DFT results

HfZr2TiO8 [P-42m], +1% biaxial strain in the (100) plane, other dimensions held by HSE06 => calculated band-gap energy 5.08 eV
Li2AlCoO4 [P2/m] by HSE06 => calculated band-gap energy 4.43 eV
Be4TeSe3 [Amm2] by DD-r²SCANH => calculated band-gap energy 3.63 eV
AgHfZn4 [P6/mmm], on the lattice of MgHfZn4 by rev-vdW-DF2 => calculated band-gap energy 0.00 eV